When a S atom occupying an O lattice site in cubic In₂O₃ (charge +1, spin 1/2, about C1 symmetry, nucleus: In with 6 O at 2.16 to 2.23 Å, 3.5 Å from the atom with the most spin) is calculated with PBEsol on HSE06 geometries (remark: this charge is never the stable one), the C_Q(¹¹⁵In) is 159 MHz and the site spin magnetisation (Voronoi-cell integration) is -0.003 electrons. When the complex formed by a native O interstitial and an Al atom occupying a Zn lattice site in Ga1 In1 O4 Zn1 (P2/m, No. 10) (Ga and Zn ordered in rows, charge 0, spin 1/2, about C1 symmetry, nucleus: In with 6 O at 2.16 to 2.23 Å, 3.44 Å from the atom with the most spin) is calculated with PBEsol on HSE06 geometries (remark: this charge is never the stable one), the C_Q(¹¹⁵In) is 133 MHz and the site spin magnetisation (Voronoi-cell integration) is 0.000 electrons.